DFT results

Crystal, Symmetry, Case, Theory, Result
ScTiRu6B, I-4m2, -, TM, average DOS within approximately ±0.4 eV of the Fermi level 1.200 states/eV per atom
VTi5ZrN7, R3m, -, AM05, average DOS within approximately ±0.4 eV of the Fermi level 0.455 states/eV per atom
Mg4Nb4FeRu3Ni4, P-43m, -, r2SCAN+rVV10, average DOS within approximately ±0.4 eV of the Fermi level 0.727 states/eV per atom
TiMo2AlC2, P63/mmc, -, DFT (LDA), average DOS within approximately ±0.4 eV of the Fermi level 0.430 states/eV per atom
Pb3SnNb2O9, P4/mmm, P = 1.5 GPa, DFT-PBEsol, average DOS within approximately ±0.4 eV of the Fermi level 0.290 states/eV per atom
V4CrSi3, I4/mcm, at the lattice parameters of Mo4CrSi3, DFT-PBEsol, average DOS within approximately ±0.4 eV of the Fermi level 0.883 states/eV per atom
Pd9Ni2Au, P4/mmm, P = 3 GPa, DFT-r2SCAN, average DOS within approximately ±0.4 eV of the Fermi level 1.172 states/eV per atom; spin polarization near EF -47.94 %; maximum site-projected spin moment 1.036 μB
Cr7Te8, C2/m, -, DFT-r2SCAN, average DOS within approximately ±0.4 eV of the Fermi level 0.371 states/eV per atom; spin polarization near EF 72.04 %; maximum site-projected spin moment 3.757 μB
TaPt4Se8Te2, P3m1, -, optB88-vdW, average DOS within approximately ±0.4 eV of the Fermi level 0.375 states/eV per atom
Zr5MnSb3, P63/mcm, "AFM, alternating (0001) planes", DFT-r2SCAN, average DOS within approximately ±0.4 eV of the Fermi level 0.740 states/eV per atom; maximum site-projected spin moment 3.705 μB; ΔE vs. FM start 60.54 meV per Mn atom
Mg2ScNi9, R-3m, +1% (0001) biaxial strain, DFT-PBEsol, average DOS within approximately ±0.4 eV of the Fermi level 1.065 states/eV per atom; spin polarization near EF -14.14 %; maximum site-projected spin moment 0.196 μB; strain-induced change in total energy 2.019 meV/atom; mean in-plane normal stress in the tension-positive convention 2.939 GPa
AlGaNAs, Pmm2, "ordered, space group Pmm2, 22% unlike pairs", DFT-PBEsol, average DOS within approximately ±0.4 eV of the Fermi level 0.178 states/eV per atom; total energy with respect to the Pmm2 configuration with 44% unlike-atom pairs 1.670 meV/atom
TiNbCo2Cu, Pmc21, -, r2SCAN+rVV10, average DOS within approximately ±0.4 eV of the Fermi level 0.775 states/eV per atom
InGa2Sb3As6, P3m1, -, DFT (LDA), average DOS within approximately ±0.4 eV of the Fermi level 0.322 states/eV per atom
Au3NbTe4, Imm2, -, DFT-PBEsol, average DOS within approximately ±0.4 eV of the Fermi level 0.368 states/eV per atom; total energy with respect to the P-43m-ordered phase 141.2 meV/atom
bismuth iridate pyrochlore, -, -0.75% (111) biaxial strain, r2SCAN-L, average DOS within approximately ±0.4 eV of the Fermi level 0.353 states/eV per atom; strain-induced change in total energy 1.666 meV/atom; mean in-plane normal stress in the tension-positive convention -2.429 GPa